Crystal & Functional & Remark & Result \\
\hline
hexagonal MoTe2(0001) deposited on half-Heusler YNiSb(110) & r2SCAN+rVV10 & - & work of separation 0.78 J/m²; shortest distance across 2.51 Å; interface dipole 0.64 eV \\
α-Ta(100) deposited on rock-salt MgO(100) & r2SCAN+rVV10 & this method failed a lab check: work of separation & work of separation 0.91 J/m² \\
monoclinic MoO2(100) deposited on orthorhombic K2PtS2(013) & r2SCAN+rVV10 & this method failed a lab check: work of separation & work of separation 1.06 J/m² \\
Bi(0001) coating on TaN-terminated ε-TaN-type TaN(11−21) & r2SCAN+rVV10 & - & work of separation 1.64 J/m²; work of adhesion (at most twice the metal's surface energy) 0.62 J/m²; contact angle 0 degrees; spacing 1.97 Å \\
cubic ErAuSn(110) deposited on cubic CdTe(110) & r2SCAN+rVV10 & - & work of separation 1.55 J/m²; shortest distance across 2.76 Å; interface dipole 0.02 eV \\
tetragonal Ga2AsP(100) [zincblende (110)] deposited on tetragonal SrAu2O4(110) & r2SCAN+rVV10 & - & work of separation 2.60 J/m²; shortest distance across 1.55 Å; interface dipole 0.61 eV \\
stannite Cu2CdSnTe4(001) deposited on orthorhombic SiS2(010) & r2SCAN+rVV10 & - & work of separation 0.17 J/m²; shortest distance across 2.36 Å; interface dipole 0.60 eV \\
4H SiC(11-20) on R-3c Fe2O3(01-12) & r2SCAN+rVV10 & - & work of separation 3.33 J/m²; shortest distance across 1.67 Å; interface dipole 0.90 eV \\
R-3m NaTmS2(0001) on P21/m In6S7(101) & r2SCAN+rVV10 & - & work of separation 0.60 J/m²; shortest distance across 2.47 Å; interface dipole -1.97 eV \\
ilmenite-type CaSnO3(0001) deposited on tetragonal K2MgH4(001) & r2SCAN+rVV10 & - & work of separation 0.58 J/m²; shortest distance across 2.28 Å; interface dipole -0.94 eV \\
bilayer LaI3 & r2SCAN+rVV10 & - & work of separation 0.221 J/m²; shear stiffness 12.1 GPa/nm; gap between the layers' outermost nuclei 2.202 Å \\
P63/mmc C(0001) on Pnma Ca3AsN(110) & r2SCAN+rVV10 & this method failed a lab check: work of separation & work of separation 0.46 J/m² \\
P4/nmm WO3(001) on P21/m HfSe3(001) & r2SCAN+rVV10 & - & work of separation 0.21 J/m²; shortest distance across 3.08 Å; interface dipole 0.78 eV \\
orthorhombic VB(010) deposited on cubic GaN(110) & r2SCAN+rVV10 & this method failed a lab check: work of separation & work of separation 3.70 J/m² \\
cubic SnTe(100) deposited on rock-salt TmN(100) & r2SCAN+rVV10 & - & work of separation 0.73 J/m²; shortest distance across 2.22 Å; interface dipole 0.86 eV \\
rhombohedral Bi(0001) deposited on anti-ThCr2Si2-type La2BiO2(101) & r2SCAN+rVV10 & - & work of separation 0.62 J/m²; shortest distance across 3.13 Å; contact potential 2.05 eV \\